First-principles data

At the PET-MAD-S 1.6 (machine-learned potential) level, a neutral C-on-Ge antisite in Sn2CGe (space group P-4m2) (32-atom cell, from the pure elements) shows a formation energy of 1.6 eV.

At the GGA-PBE level, neutral antisite Zr on the Cu sublattice in tetragonal Zr2OsCu (space group P4/mmm) (32-atom simulation cell, with respect to the elemental phases) shows a formation energy of 1.5 eV.

At the GGA-PBEsol level, a neutral F vacancy in rhombohedral CdPtF6 (space group R-3) (32-atom simulation cell, with respect to the elemental phases) shows a formation energy of 3.5 eV.

According to SevenNet-0+D3(BJ) (machine-learned potential), a neutral Ga vacancy in rhombohedral ordered Ga0.5Al0.5P (space group R3m) (28-atom simulation cell, with respect to the elemental phases) has a formation energy of 2.9 eV.

According to r²SCAN, a neutral Mg vacancy (site 1 of 2) in C14 Mg2Y (space group P63/mmc) (36-atom cell, Y-rich) has a formation energy of 1.3 eV.

According to GGA-PBEsol, neutral antisite La on the Cd sublattice in cubic CaLaCd2 (space group Fm-3m) (32-atom simulation cell, with respect to the elemental phases) has a formation energy of 1.7 eV.

According to PET-MAD-S 1.6 (machine-learned potential), neutral antisite Ti on the Hf sublattice (site 2 of 2) in orthorhombic Hf2TiCN2 (space group Imm2) (30-atom simulation cell, with respect to the elemental phases) has a formation energy of 0.1 eV.

At the PET-OMAD-S (machine-learned potential) level, a neutral Mo vacancy (site 2 of 3) in trigonal TaMoN2 (space group P3) (36-atom simulation cell, with respect to the elemental phases) shows a formation energy of 0.4 eV.

According to MACE-MPA-0+D3(BJ) (machine-learned potential), a neutral P interstitial in Al5PAs4 (space group R3m) (30-atom cell, from the pure elements) has a formation energy of 2.3 eV.

At the MACE-MPA-0 (machine-learned potential) level, a neutral Ga vacancy in rhombohedral GaAlPSb (space group R3m) (28-atom simulation cell, with respect to the elemental phases) shows a formation energy of 1.2 eV.

At the GGA-PBE level, a neutral Co vacancy in Co2ZrSi2 (space group Fmmm) (under -1% of biaxial strain in the (110) plane (on the ordered crystal's own axes), 25-atom cell, from the pure elements) shows a formation energy of 1.4 eV.

According to r²SCAN, a neutral Sn vacancy in orthorhombic Ba2TiSnO6 (space group Amm2) (40-atom simulation cell, with respect to the elemental phases) has a formation energy of 11.5 eV.

According to SevenNet-0 (machine-learned potential), a neutral H interstitial defect in cubic TiNbCo4 (space group F-43m) (24-atom simulation cell, with respect to the elemental phases) has a formation energy of 0.1 eV.

At the GGA-PBEsol level, a neutral Li vacancy in LiRh (space group P-6m2) (36-atom cell, Li-rich) shows a formation energy of 1.5 eV.

At the GGA-PBEsol level, neutral antisite Rh on the Cd sublattice in tetragonal RhCd2 (space group P4/mmm) ((001) biaxial strain ε = -0.8%, 24-atom cell, Cd-rich limit) shows a formation energy of 2.1 eV.

According to MACE-MPA-0 (machine-learned potential), neutral antisite Ge on the Si sublattice (next to 3 Ge, 6 Si and 5 Ti) in orthorhombic ordered TiGe0.5Si1.5 (space group C222) (24-atom simulation cell, with respect to the elemental phases) has a formation energy of 0.3 eV.

At the PET-OMat-S+D3(BJ) (machine-learned potential) level, a neutral Zr-on-Hf antisite in HfZrO4 (space group I41/a) (24-atom cell, from the pure elements) shows a formation energy of 0.3 eV.

According to WC, a neutral Se vacancy (site 2 of 3) in a sheet of Sb2Se3 (in the selenium-rich limit, using a cell of 30 atoms) has a formation energy of 1.4 eV.

According to GGA-PBE, a neutral S-on-Se antisite (site 4 of 7) in a sheet of Sn4SSe7 (36-atom cell, from the pure elements) has a formation energy of 0.0 eV.

At the PBEsol+D3(BJ) level, a neutral Si vacancy (site 3 of 5) in monoclinic Si5C3 (space group Pm) (in the silicon-rich limit, using a cell of 32 atoms) (remark: doubtful: it includes the strain energy of another functional's geometry) shows a formation energy of 0.1 eV.

At the GGA-PBEsol level, a neutral I-on-Nb antisite (6-fold site) in Nb3C2I (space group P-3m1) (24-atom cell, from the pure elements) (remark: doubtful) shows a formation energy of 10.2 eV.

According to SevenNet-0 (machine-learned potential), neutral antisite Ge on the Si sublattice in rhombohedral ordered Ge0.75Si0.25 (space group R-3m) (in the silicon-rich limit, using a cell of 72 atoms) has a formation energy of 0.0 eV.

According to PET-OMat-S (machine-learned potential), a neutral Kr interstitial in Sn2Si3C4Ge (space group Cm) (30-atom cell, from the pure elements) has a formation energy of 6.0 eV.

At the r²SCAN level, a neutral C vacancy (next to 4 Ge) in GeSiC2 (space group P3m1) (under -1% of biaxial strain in the (0001) plane, 32-atom cell, from the pure elements) (remark: doubtful: it includes the strain energy of another functional's geometry) shows a formation energy of 2.2 eV.